Relaxed structures from a DFT study of interstitial Cu at the perfect basal screw dislocation in GaN (P63mc)

They can include metastable forms and reference structures, such as a clean host or a free molecule. Learned potentials proposed many of the starting structures, and made any amorphous part.

The defect in the dipole's cell (CuGa288N288, charge +3), relaxed in r2SCAN:
577
Lattice="16.6421 -15.5336 1.5917 16.5744 15.5336 -1.592 0 0 12.7345" pbc="T T T"
N 23.264 7.476 -0.69
Ga 10.37 8.069 -0.633
N 12.208 7.439 -0.478
Ga 21.425 8.12 -0.525
N 21.437 10.063 -0.495
Ga 12.226 10.644 -0.486
N 21.41 4.916 -0.431
Ga 12.218 5.49 -0.425
N 17.739 7.463 -0.417
Ga 15.899 8.091 -0.406
N 15.908 10.038 -0.4
Ga 17.743 10.687 -0.397
N 15.9 4.86 -0.33
Ga 17.728 5.519 -0.347
N 17.742 12.635 -0.316
Ga 15.906 13.264 -0.288
N 12.2 2.257 -0.198
N 17.711 2.273 -0.179
Ga 15.876 2.915 -0.172
N 15.907 -0.326 0.109
N 21.419 -0.299 0.115
Ga 17.716 0.329 0.059
Ga 12.235 0.313 0.17
N 3.86 2.282 0.219
N 17.766 -2.908 0.303
Ga 15.922 -2.277 0.287
Ga 29.725 2.903 0.257
N 12.245 -2.919 0.388
Ga 21.469 -2.276 0.403
N 10.427 -0.322 0.375
Ga 12.242 -4.867 0.498
Ga 10.413 -2.267 0.538
N 25.976 2.395 0.562
Ga 7.601 2.906 0.557
N 7.61 4.855 0.611
N 10.402 -5.494 0.666
Ga 23.312 -4.859 0.67
N 23.318 -2.869 0.669
Ga 26.049 5.495 0.68
N 27.019 -5.505 0.932
Ga 6.702 -4.834 0.941
N 27.053 -0.397 0.934
N 9.433 7.439 0.946
Ga 24.2 8.105 0.887
N 6.694 -2.881 0.969
Ga 24.141 3.028 0.985
N 24.181 4.93 0.969
Ga 9.44 5.484 0.96
Ga 27.03 -2.344 1.053
N 20.497 7.49 1.083
Ga 13.141 8.073 1.12
N 13.149 10.022 1.109
Ga 20.504 10.696 1.113
N 28.864 -2.934 1.212
Ga 4.857 -2.26 1.181
N 9.389 2.244 1.234
N 13.146 4.85 1.187
Ga 20.475 5.557 1.162
N 14.98 7.447 1.186
Ga 18.654 8.112 1.169
N 18.666 10.056 1.186
Ga 14.986 10.671 1.192
Ga 6.643 0.357 1.325
Cu 25.515 0.759 1.348
N 20.448 2.3 1.321
N 18.652 4.883 1.25
Ga 14.979 5.499 1.251
N 14.984 12.623 1.285
Ga 18.664 13.275 1.284
N 4.841 -0.311 1.401
Ga 28.813 0.323 1.434
N 14.965 2.264 1.439
Ga 13.132 2.906 1.384
Ga 18.607 2.942 1.391
N 32.539 -0.32 1.479
Ga 1.151 0.332 1.496
Ga 20.409 0.369 1.627
N 18.642 -0.323 1.672
Ga 14.99 0.317 1.69
N 14.984 -13.268 1.761
Ga 18.678 -12.607 1.772
N 13.17 -0.327 1.778
N 28.765 2.252 1.848
Ga 4.791 2.932 1.849
N 18.694 -10.657 1.928
Ga 15.003 -10.036 1.95
N 15.006 -2.913 1.897
Ga 18.682 -2.278 1.886
N 13.16 -10.686 2.035
Ga 20.531 -10.017 2.006
N 14.999 -8.086 2.008
Ga 18.69 -7.44 2.013
N 18.698 -5.486 1.995
Ga 15.005 -4.865 1.996
N 20.534 -2.896 1.987
Ga 13.168 -2.277 1.953
Ga 9.439 0.318 1.958
N 6.59 2.249 2.028
N 20.533 -8.066 2.095
Ga 13.161 -7.452 2.082
N 13.167 -5.502 2.085
Ga 20.536 -4.86 2.063
N 9.464 -2.898 2.17
Ga 26.971 2.939 2.152
Ga 6.66 5.488 2.193
N 9.462 -8.089 2.262
Ga 24.238 -7.453 2.302
N 24.253 -5.486 2.279
Ga 9.472 -4.848 2.269
Ga 24.304 -2.33 2.305
N 26.969 4.87 2.27
N 24.483 -0.4 2.367
N 7.634 -5.478 2.512
Ga 26.107 -4.893 2.531
N 23.26 7.484 2.503
N 26.124 -2.935 2.632
Ga 7.641 -2.247 2.551
N 10.387 4.844 2.589
Ga 23.242 5.552 2.582
Ga 10.376 8.058 2.554
N 23.156 2.358 2.651
N 12.215 7.434 2.704
Ga 21.421 8.123 2.665
N 21.435 10.066 2.69
Ga 12.235 10.645 2.702
N 3.926 -2.889 2.771
Ga 29.794 -2.279 2.834
N 7.689 -0.304 2.763
Ga 10.375 2.903 2.823
N 21.401 4.925 2.754
Ga 12.221 5.487 2.758
Ga 17.731 5.519 2.843
N 17.741 7.463 2.768
Ga 15.9 8.091 2.778
N 15.908 10.039 2.78
Ga 17.744 10.687 2.787
Ga 22.979 0.503 2.947
Ga 21.323 3.007 2.881
N 15.903 4.859 2.854
N 17.744 12.636 2.867
Ga 15.908 13.266 2.894
N 29.762 -0.325 3.001
Ga 3.903 0.346 3.039
N 12.201 2.256 2.986
N 17.722 2.274 3.012
Ga 15.884 2.914 3.016
N 2.081 -0.31 3.059
Ga 31.604 0.319 3.079
N 17.751 -13.256 3.34
N 15.922 -0.323 3.299
N 21.367 -0.323 3.266
Ga 17.74 0.328 3.26
Ga 15.919 -12.618 3.363
Ga 12.235 0.313 3.355
N 3.858 2.28 3.4
Ga 29.738 2.914 3.437
N 15.929 -10.67 3.526
Ga 17.767 -10.025 3.524
N 17.768 -2.903 3.489
Ga 15.925 -2.275 3.472
N 21.46 -10.652 3.598
N 17.766 -8.074 3.599
Ga 15.925 -7.446 3.597
N 15.931 -5.495 3.589
Ga 17.768 -4.859 3.577
N 12.244 -2.919 3.572
Ga 21.472 -2.292 3.58
N 10.427 -0.322 3.558
Ga 12.241 -10.028 3.652
N 12.231 -8.083 3.684
Ga 21.464 -7.443 3.7
N 21.475 -5.483 3.672
Ga 12.241 -4.867 3.682
Ga 10.413 -2.267 3.722
Ga 7.6 2.903 3.739
Ga 10.392 -7.443 3.84
N 10.4 -5.493 3.85
Ga 25.629 0.323 3.807
N 25.92 2.276 3.765
N 7.61 4.85 3.793
N 23.302 -8.089 3.87
Ga 23.315 -4.863 3.858
N 23.314 -2.889 3.859
Ga 26.028 5.519 3.88
N 27.036 -5.526 4.125
Ga 6.7 -4.832 4.125
Ga 9.44 5.477 4.143
N 9.434 7.427 4.13
Ga 24.195 8.115 4.079
N 6.693 -2.88 4.152
Ga 24.14 2.963 4.226
N 24.178 4.89 4.156
Ga 27.084 -2.301 4.285
N 20.499 7.483 4.272
Ga 13.145 8.068 4.304
N 13.158 10.014 4.294
Ga 20.505 10.695 4.299
N 28.898 -2.941 4.404
Ga 4.856 -2.26 4.363
N 9.389 2.243 4.417
N 13.148 4.847 4.371
N 18.659 4.875 4.438
Ga 14.982 5.496 4.435
Ga 20.483 5.546 4.362
N 14.984 7.443 4.369
Ga 18.657 8.108 4.355
N 18.668 10.054 4.369
Ga 14.992 10.667 4.377
Ga 6.642 0.356 4.508
N 20.472 2.288 4.516
N 15.002 12.617 4.473
Ga 18.667 13.274 4.467
N 27.157 -0.377 4.619
N 4.84 -0.311 4.582
N 14.967 2.263 4.622
Ga 13.134 2.904 4.568
Ga 18.631 2.931 4.585
N 32.54 -0.317 4.65
Ga 1.153 0.332 4.674
Ga 28.906 0.332 4.651
N 14.988 -13.267 4.94
N 18.69 -0.315 4.87
Ga 14.993 0.316 4.874
Ga 20.497 0.355 4.863
Ga 18.676 -12.608 4.952
N 13.172 -0.327 4.961
N 28.796 2.273 5.025
Ga 4.789 2.929 5.031
N 18.692 -10.658 5.109
Ga 15.009 -10.031 5.132
N 15.007 -2.913 5.08
Ga 13.169 -2.277 5.137
Ga 18.69 -2.27 5.07
Ga 9.438 0.317 5.142
N 13.168 -10.676 5.213
Ga 20.53 -10.02 5.188
N 15.001 -8.082 5.191
Ga 18.691 -7.441 5.195
N 18.698 -5.487 5.177
Ga 15.006 -4.864 5.179
Ga 20.536 -4.859 5.246
N 20.534 -2.895 5.168
N 6.589 2.248 5.212
N 20.532 -8.069 5.277
Ga 13.163 -7.448 5.267
N 13.168 -5.499 5.269
Ga 26.975 2.925 5.291
N 9.463 -2.897 5.354
N 24.567 -0.348 5.359
N 26.973 4.861 5.431
Ga 6.658 5.482 5.375
N 9.453 -8.073 5.451
Ga 24.239 -7.466 5.484
N 24.256 -5.509 5.456
Ga 9.471 -4.847 5.454
Ga 24.32 -2.293 5.461
N 7.632 -5.472 5.698
Ga 26.105 -4.907 5.706
Ga 7.639 -2.247 5.735
N 23.264 7.468 5.689
Ga 10.377 8.05 5.736
N 26.12 -2.967 5.811
N 10.386 4.84 5.774
Ga 23.256 5.527 5.77
N 7.687 -0.304 5.947
N 23.202 2.263 5.882
N 21.421 4.889 5.942
Ga 12.221 5.483 5.941
N 12.217 7.428 5.887
Ga 21.427 8.116 5.851
N 21.437 10.062 5.874
Ga 12.237 10.634 5.883
N 3.928 -2.89 5.955
Ga 29.816 -2.281 6.025
Ga 10.375 2.9 6.007
N 15.904 4.857 6.038
Ga 17.734 5.512 6.027
N 17.743 7.458 5.952
Ga 15.903 8.086 5.962
N 15.914 10.033 5.965
Ga 17.749 10.684 5.971
Ga 21.391 2.949 6.078
N 17.754 12.632 6.052
Ga 15.922 13.262 6.08
N 2.083 -0.31 6.24
N 29.834 -0.33 6.216
Ga 3.904 0.346 6.222
N 12.201 2.255 6.169
N 17.723 2.27 6.195
Ga 15.886 2.911 6.198
Ga 26.182 0.277 6.311
Ga 31.647 0.322 6.276
Ga 17.747 0.326 6.437
N 17.754 -13.256 6.522
Ga 15.925 -12.617 6.543
N 15.927 -0.324 6.48
N 21.482 -0.317 6.48
Ga 12.235 0.312 6.537
Ga 23.269 0.377 6.484
N 3.86 2.28 6.585
Ga 29.753 2.914 6.62
N 15.931 -10.669 6.708
Ga 17.769 -10.025 6.707
N 17.769 -2.905 6.669
Ga 15.927 -2.275 6.654
N 10.426 -0.322 6.742
N 21.458 -10.655 6.78
Ga 12.244 -10.032 6.83
N 17.768 -8.074 6.781
Ga 15.927 -7.446 6.78
N 15.932 -5.494 6.772
Ga 17.768 -4.859 6.759
N 12.244 -2.918 6.755
Ga 21.479 -2.282 6.753
N 12.231 -8.084 6.867
Ga 21.463 -7.448 6.882
N 21.472 -5.49 6.852
Ga 12.242 -4.866 6.866
Ga 10.413 -2.267 6.905
N 26.022 2.218 6.879
Ga 7.599 2.903 6.924
Ga 10.395 -7.439 7.025
N 10.402 -5.49 7.034
Ga 23.313 -4.87 7.019
N 23.311 -2.905 6.996
N 7.609 4.851 6.979
N 23.299 -8.099 7.051
Ga 26.046 5.508 7.054
N 27.037 -5.537 7.306
Ga 6.7 -4.83 7.312
N 6.693 -2.879 7.338
N 24.21 4.858 7.338
Ga 9.44 5.476 7.328
N 9.433 7.428 7.314
Ga 24.201 8.109 7.259
Ga 27.074 -2.34 7.439
Ga 24.221 2.918 7.372
Ga 4.856 -2.26 7.548
Ga 20.49 5.53 7.535
N 20.501 7.471 7.452
Ga 13.146 8.061 7.485
Ga 18.661 8.103 7.537
N 13.161 10.006 7.477
Ga 20.507 10.693 7.483
N 28.899 -2.953 7.586
N 9.388 2.244 7.602
N 13.146 4.848 7.556
N 18.661 4.872 7.622
Ga 14.981 5.494 7.617
N 14.985 7.44 7.553
N 18.67 10.049 7.554
Ga 14.996 10.661 7.559
N 27.168 -0.408 7.723
Ga 6.641 0.357 7.692
N 20.468 2.275 7.698
N 15.009 12.609 7.655
Ga 18.668 13.273 7.655
N 4.838 -0.31 7.767
N 32.568 -0.321 7.846
Ga 28.941 0.301 7.844
N 14.965 2.262 7.803
Ga 13.132 2.904 7.751
Ga 18.635 2.926 7.763
Ga 1.171 0.333 7.863
N 18.689 -0.32 8.048
Ga 20.499 0.34 8.017
N 15.006 -13.264 8.126
Ga 18.677 -12.608 8.135
N 13.171 -0.327 8.143
Ga 14.992 0.315 8.053
Ga 18.69 -2.275 8.249
N 28.825 2.247 8.21
Ga 4.789 2.931 8.216
N 18.692 -10.658 8.293
Ga 15.012 -10.031 8.315
N 15.008 -2.914 8.263
N 20.534 -2.901 8.344
Ga 13.17 -2.277 8.32
N 24.363 -0.339 8.321
Ga 9.437 0.318 8.325
N 13.172 -10.676 8.397
Ga 20.53 -10.022 8.371
N 15.004 -8.082 8.374
Ga 18.69 -7.442 8.379
N 18.697 -5.489 8.359
Ga 15.007 -4.865 8.363
Ga 20.535 -4.863 8.424
N 6.589 2.249 8.397
Ga 27.009 2.907 8.437
N 20.531 -8.072 8.46
Ga 13.164 -7.45 8.45
N 13.169 -5.501 8.453
N 9.463 -2.898 8.537
N 9.46 -8.081 8.634
N 24.242 -5.521 8.629
Ga 9.472 -4.847 8.638
Ga 24.269 -2.288 8.589
N 26.986 4.844 8.607
Ga 6.658 5.486 8.562
Ga 24.234 -7.476 8.662
N 7.634 -5.476 8.881
Ga 26.083 -4.921 8.87
N 26.072 -2.978 8.949
Ga 7.64 -2.246 8.919
Ga 23.265 5.517 8.935
N 23.267 7.46 8.866
Ga 10.372 8.06 8.919
N 23.197 2.266 9.05
N 10.385 4.843 8.959
Ga 21.43 8.112 9.028
N 3.93 -2.892 9.141
N 7.687 -0.303 9.131
N 21.424 4.889 9.123
Ga 12.218 5.487 9.125
N 12.212 7.436 9.072
N 17.741 7.458 9.134
Ga 15.902 8.086 9.146
N 21.439 10.058 9.057
Ga 12.241 10.619 9.063
Ga 29.826 -2.297 9.203
Ga 26.076 0.295 9.168
Ga 10.374 2.903 9.191
Ga 21.386 2.952 9.247
N 15.902 4.857 9.222
Ga 17.732 5.513 9.205
N 15.911 10.033 9.152
Ga 17.746 10.683 9.155
N 17.748 12.632 9.238
Ga 15.914 13.261 9.268
N 2.087 -0.311 9.434
N 29.861 -0.349 9.4
Ga 3.907 0.347 9.41
N 12.2 2.256 9.352
N 17.717 2.269 9.373
Ga 15.882 2.912 9.379
Ga 31.662 0.32 9.461
Ga 17.737 0.324 9.608
Ga 23.205 0.376 9.579
N 17.761 -13.255 9.709
Ga 15.931 -12.615 9.731
N 15.92 -0.325 9.66
N 21.435 -0.321 9.674
Ga 12.233 0.313 9.72
Ga 15.927 -2.277 9.838
N 3.861 2.282 9.771
Ga 29.753 2.905 9.808
N 15.932 -10.668 9.894
Ga 17.77 -10.024 9.893
Ga 17.77 -4.861 9.942
N 12.244 -2.919 9.938
N 17.771 -2.907 9.853
Ga 21.457 -2.288 9.935
N 10.425 -0.322 9.925
N 21.458 -10.653 9.966
Ga 12.251 -10.036 10.014
N 17.769 -8.074 9.967
Ga 15.927 -7.447 9.965
N 15.932 -5.496 9.957
N 21.462 -5.494 10.037
Ga 12.243 -4.868 10.05
N 25.998 2.188 10.017
N 12.234 -8.089 10.052
Ga 21.458 -7.45 10.066
Ga 10.413 -2.267 10.089
Ga 7.6 2.906 10.108
N 23.299 -8.091 10.24
Ga 10.398 -7.443 10.208
N 10.402 -5.493 10.217
Ga 23.301 -4.885 10.189
N 23.287 -2.924 10.153
N 7.609 4.854 10.163
Ga 26.053 5.501 10.231
Ga 24.203 8.107 10.435
N 27.025 -5.518 10.487
Ga 6.701 -4.832 10.493
N 6.694 -2.88 10.521
Ga 27.077 -2.413 10.525
Ga 24.225 2.943 10.507
N 24.211 4.873 10.515
Ga 9.439 5.483 10.511
N 9.43 7.438 10.498
N 27.16 -0.464 10.573
N 20.499 7.478 10.632
Ga 4.857 -2.26 10.733
N 13.144 4.851 10.74
Ga 20.482 5.541 10.707
N 14.981 7.444 10.737
Ga 13.142 8.067 10.673
Ga 18.658 8.107 10.719
N 13.153 10.013 10.668
N 18.669 10.052 10.738
Ga 14.988 10.665 10.744
Ga 20.506 10.693 10.664
N 28.899 -2.972 10.758
N 9.389 2.245 10.786
N 18.656 4.877 10.803
Ga 14.979 5.497 10.8
N 14.986 12.616 10.839
Ga 18.667 13.274 10.838
Ga 6.643 0.357 10.877
N 20.453 2.285 10.875
Ga 13.13 2.907 10.934
Ga 18.617 2.934 10.94
N 4.841 -0.311 10.953
N 32.556 -0.323 11.044
Ga 28.909 0.29 10.978
N 14.962 2.263 10.986
Ga 1.163 0.332 11.054
N 18.658 -0.323 11.232
Ga 14.986 0.316 11.234
Ga 20.439 0.354 11.179
N 15.009 -13.267 11.314
Ga 18.678 -12.608 11.323
N 13.167 -0.328 11.326
N 15.006 -2.915 11.446
Ga 18.686 -2.279 11.438
N 24.278 -0.398 11.441
N 28.793 2.226 11.388
Ga 4.791 2.933 11.401
N 18.693 -10.658 11.48
Ga 15.011 -10.035 11.502
N 18.699 -5.486 11.546
Ga 15.006 -4.867 11.546
N 20.539 -2.893 11.543
Ga 13.169 -2.277 11.503
Ga 9.439 0.318 11.51
N 13.171 -10.686 11.585
Ga 20.53 -10.019 11.558
N 15.002 -8.085 11.559
N 20.532 -8.069 11.648
Ga 13.163 -7.454 11.636
Ga 18.691 -7.441 11.564
N 13.168 -5.504 11.637
Ga 20.537 -4.859 11.613
N 6.59 2.25 11.581
Ga 26.972 2.86 11.615
N 9.464 -2.898 11.721
Ga 6.66 5.492 11.746
N 9.463 -8.087 11.814
N 24.239 -5.488 11.821
Ga 9.473 -4.848 11.82
Ga 24.208 -2.359 11.764
N 26.973 4.817 11.788
Ga 24.234 -7.456 11.85
Ga 26.09 -0.146 12.014
N 7.636 -5.478 12.062
Ga 26.085 -4.89 12.059
N 26.07 -2.909 12.117
Ga 7.641 -2.247 12.103
N 10.385 4.846 12.141
Ga 23.253 5.541 12.105
N 23.183 2.357 12.192
N 3.928 -2.891 12.323
N 7.689 -0.303 12.315
Ga 29.796 -2.293 12.385
Ga 10.374 2.904 12.375
Ga 21.34 2.996 12.419
Ga 23.076 0.5 12.511
N 2.086 -0.311 12.618
N 29.787 -0.342 12.576
Ga 3.905 0.347 12.594
Ga 31.616 0.318 12.644
N 17.757 -13.256 12.896
Ga 15.925 -12.619 12.92
N 15.931 -10.671 13.081
Ga 17.769 -10.024 13.078
Ga 15.925 -7.448 13.149
N 15.931 -5.497 13.141
Ga 17.767 -4.862 13.127
N 21.461 -10.651 13.15
Ga 12.238 -10.047 13.197
N 12.23 -8.096 13.235
N 17.767 -8.074 13.151
N 21.475 -5.481 13.225
Ga 21.464 -7.442 13.252
N 23.303 -8.084 13.424
Ga 10.396 -7.444 13.391
